First-principles data

DFT-r2SCAN gives Cu$_{4}$Pd (#87) (remark: without LO-TO splitting) a highest phonon wavenumber at q = 0 (without LO–TO splitting) of 226 1/cm.